Calculations on Zr3Au2Al (Fd-3m) with r2SCAN yield a computed band gap of 0.00 eV. With PBE, we obtain for Cs5Cl4 (C2/m, No. 12) a computed band gap of 0.00 eV. Calculations on Sc6Ni16P7 (Fm-3m, No. 225) with r2SCAN yield a computed band gap of 0.00 eV. With PBEsol, we obtain for Pb3Tc4O12 (P4/mmm) a density of 8.44 g/cm³ and a states at Fermi level of 0.24 per eV per atom.